Computed values

MACE-MPA-0 (machine-learned potential) gives L10 CoPd (+2% biaxial strain parallel to (001)) an energy relative to the unstrained cell of 6.740 meV/atom and a mean in-plane stress, positive in tension of 3.884 GPa.

PBEsol gives rutile TiO2 (+1.5% [001] uniaxial strain, lateral dimensions fixed) an energy relative to the unstrained cell of 3.537 meV/atom and a uniaxial stress, positive in tension of 7.159 GPa.